Computed values

Pd2Si/diamond(111) interface by r2SCAN meta-GGA → interface energy E_int 3.97 J m-2
Ta5Si3/Si(111) interface, with F segregation by r2SCAN meta-GGA → interface energy E_int 0.54 J m-2
Ni2B on AlSb(001) by r2SCAN meta-GGA → interface energy E_int 0.81 J m-2
CoSi2/N-terminated diamond(110) interface by r2SCAN meta-GGA → interface energy E_int 6.43 J m-2
YGa/InAs(110) interface by r2SCAN meta-GGA → interface energy E_int -0.72 J m-2
ScB2/β-Ga2O3(-201) interface by r2SCAN meta-GGA → interface energy E_int -2.25 J m-2
CaSi/c-BN(001) interface by r2SCAN meta-GGA → interface energy E_int 3.11 J m-2
PdSi/Si(100) interface, with Sc segregation by r2SCAN meta-GGA → interface energy E_int 0.65 J m-2
Nb/β-Ga2O3(-201) interface by r2SCAN meta-GGA → interface energy E_int -0.56 J m-2
Mo2N/β-Ga2O3(010) interface by r2SCAN meta-GGA → interface energy E_int 0.87 J m-2
Ni/AlGaN2(10-10) interface by r2SCAN meta-GGA → interface energy E_int 2.35 J m-2
V3Rh/diamond(110) interface by r2SCAN meta-GGA → interface energy E_int 3.34 J m-2
ZrNi on H-terminated diamond(001) by r2SCAN meta-GGA → interface energy E_int 1.88 J m-2
Zr3Au on Ge(111) by r2SCAN meta-GGA → interface energy E_int -1.09 J m-2
ZrC on β-Ga2O3(001) by r2SCAN meta-GGA → interface energy E_int -2.64 J m-2
Sc/BP(001) interface by r2SCAN meta-GGA → interface energy E_int -1.59 J m-2